Computed values

r2SCAN meta-GGA gives Pu2H3Cl in No. 164 a formation energy of -1.00 eV per atom.

r2SCAN meta-GGA predicts that BaNiAl in No. 198 has a formation energy of -0.22 eV per atom.

r2SCAN meta-GGA gives Ta5Nb5Si6 in Cm a formation energy of -0.66 eV per atom.

r2SCAN+U gives Ho2CuB8O16 in No. 55 a formation energy of -2.84 eV per atom.

r2SCAN+U gives Sr2PuVO6 in No. 14 a formation energy of -3.12 eV per atom.

r2SCAN+rVV10 gives Rb3Bi3ZrS8 in No. 166 a formation energy of -1.12 eV per atom.

r2SCAN+rVV10 gives Ba2In2Bi3 in No. 12 a formation energy of -0.70 eV per atom.

r2SCAN meta-GGA gives Sc6PTe5 in C2/m a formation energy of -1.42 eV per atom.

r2SCAN+rVV10 predicts that FrYZnSe3 in No. 63 has a formation energy of -1.64 eV per atom.

r2SCAN+U+rVV10 gives RbKCoCl4 in No. 11 a formation energy of -1.75 eV per atom.

r2SCAN meta-GGA predicts that Ba2In3Ge2 in C2/m has a formation energy of -0.46 eV per atom.

r2SCAN meta-GGA predicts that Hf3IrN in No. 63 has a formation energy of -1.31 eV per atom.

r2SCAN+rVV10 predicts that Rb2PdBr3F in No. 38 has a formation energy of -1.59 eV per atom.

r2SCAN meta-GGA predicts that Na2Zn(CO3)2 in No. 148 has a formation energy of -1.74 eV per atom.

r2SCAN+rVV10 gives C13H17BrN2O in No. 4 a formation energy of -0.16 eV per atom.

r2SCAN+U gives Mg30MnNbO32 in No. 123 a formation energy of -2.94 eV per atom.